Simulation summary

compound  symmetry  case  functional  density of states within about 0.4 eV of the Fermi level [states/eV per atom]  spin polarisation near the Fermi level [%]  net spin moment of the cell [μB]  largest spin moment on one atom [μB]
Fe3CoPd2Ni6  Pm  neutral cobalt antisite on the palladium site (Co_Pd) (next to 4 Fe, 6 Ni and 2 Pd), 24-atom cell  r2SCAN  0.559  -49.42  33.92  3.251